Computed values

zinc-blende InP (F-43m), Be on In's site next to O on P's site, charge 0, C3v symmetry by DFT-r2SCAN -> mean distance from Be to 3 P neighbours (for the defect's Be, 64-site cell, one k-point) 2.166 Å, mean distance from O to 3 In neighbours (for the defect's O, 64-site cell, one k-point) 2.192 Å, net spin moment 0 μB